galaxite (manganese(II) aluminate), substitutional Bi on the Mn site (BiMn), 1/8 substitution
functional: r2SCAN meta-GGA
substitutional energy: 6.62 eV

ordered GaAs0.75P0.25 [P-43m, #215], substitutional Si on the Ga site (SiGa), 1/16 substitution
functional: DFT (PBE)
a: 5.694 Å
mean dopant-site bond length (CN = 4): 2.402 Å
ΔV_atom/V_atom: 0.345 %